{"formula": "monoclinic ordered Ga0.75Al0.25Sb", "sg": "Pm", "case": "Al_Ga^0 (site 2 of 6), 32-atom cell", "xc": "GGA-PBE", "mean outward displacement of first-shell atoms from the defect site [Å]": 0.004, "maximum host-atom displacement [Å]": 0.006}
{"formula": "Ti2AlC MAX phase", "sg": "P63/mmc", "case": "v_Al^0, 32-atom cell", "xc": "GGA-PBE", "mean outward displacement of first-shell atoms from the defect site [Å]": 0.006, "maximum host-atom displacement [Å]": 0.029}
{"formula": "tetragonal Cd1 Mg2 O4 Zn1", "sg": "P4/mmm", "case": "v_Mg^0, 32-atom cell", "xc": "GGA-PBEsol", "mean outward displacement of first-shell atoms from the defect site [Å]": 0.174, "maximum host-atom displacement [Å]": 0.180}
{"formula": "monoclinic Al1 As5 Ga5 P1", "sg": "Pm", "case": "Al_Ga^0 (site 2 of 5), 24-atom cell", "xc": "GGA-PBE", "mean outward displacement of first-shell atoms from the defect site [Å]": -0.007, "maximum host-atom displacement [Å]": 0.008}
{"formula": "B1 TaC", "case": "v_Ta^0, 32-atom cell", "xc": "GGA-PBEsol", "mean outward displacement of first-shell atoms from the defect site [Å]": 0.014, "maximum host-atom displacement [Å]": 0.062}
{"formula": "TaV4Cr", "sg": "F-43m", "case": "neutral Cr-on-V antisite, 24-atom cell", "xc": "GGA-PBE", "mean outward displacement of first-shell atoms from the defect site [Å]": -0.027, "maximum host-atom displacement [Å]": 0.031}
{"formula": "Ge2Sb2Te5", "sg": "Cm", "case": "neutral Sb-on-Te antisite (site 2 of 5), 36-atom cell", "xc": "GGA-PBE", "mean outward displacement of first-shell atoms from the defect site [Å]": -0.038, "maximum host-atom displacement [Å]": 0.087}
{"formula": "tetragonal K1 O3 Ta1", "sg": "P4/mmm", "case": "v_K^0, under -1% of biaxial strain in the (001) plane, 30-atom cell", "xc": "GGA-PBE", "mean outward displacement of first-shell atoms from the defect site [Å]": 0.024, "maximum host-atom displacement [Å]": 0.032}
{"formula": "trigonal ordered In0.25Ga0.75N", "sg": "P3m1", "case": "v_N^0 (site 1 of 4), 32-atom cell", "xc": "GGA-PBEsol", "mean outward displacement of first-shell atoms from the defect site [Å]": -0.076, "maximum host-atom displacement [Å]": 0.152}
{"formula": "Ga3AlN3P", "sg": "P3m1", "case": "neutral N vacancy (site 3 of 3), 32-atom cell", "xc": "GGA-PBEsol", "mean outward displacement of first-shell atoms from the defect site [Å]": -0.152, "maximum host-atom displacement [Å]": 0.499}
{"formula": "trigonal Ge2 In1 Sb1 Te5", "sg": "P3m1", "case": "v_Ge^0 (site 2 of 2), 36-atom cell", "xc": "r²SCAN+rVV10", "mean outward displacement of first-shell atoms from the defect site [Å]": -0.096, "maximum host-atom displacement [Å]": 0.203}
{"formula": "Li2GaAlGe2", "sg": "R3m", "case": "neutral Al-on-Ga antisite, 24-atom cell", "xc": "GGA-PBE", "mean outward displacement of first-shell atoms from the defect site [Å]": -0.017, "maximum host-atom displacement [Å]": 0.020}
{"formula": "trigonal Al1 C1 Nb1 Ti1", "sg": "P-3m1", "case": "v_Ti^0, 32-atom cell", "xc": "r²SCAN", "mean outward displacement of first-shell atoms from the defect site [Å]": 0.090, "maximum host-atom displacement [Å]": 0.090}
{"formula": "monoclinic Hf4 Ir1 Si8 Ti3", "sg": "Pm", "case": "Hf_Ti^0 (site 1 of 3), 32-atom cell", "xc": "r²SCAN", "mean outward displacement of first-shell atoms from the defect site [Å]": 0.046, "maximum host-atom displacement [Å]": 0.061}
{"formula": "SnGe3Se2Te2", "sg": "Pm", "case": "neutral Te-on-Se antisite (3-fold site), 32-atom cell", "xc": "GGA-PBE", "mean outward displacement of first-shell atoms from the defect site [Å]": 0.125, "maximum host-atom displacement [Å]": 0.130}
{"formula": "orthorhombic ordered Mg0.375Zn0.625O", "sg": "Amm2", "case": "v_Zn^0 (site 1 of 3), 32-atom cell", "xc": "LDA", "mean outward displacement of first-shell atoms from the defect site [Å]": 0.172, "maximum host-atom displacement [Å]": 0.188}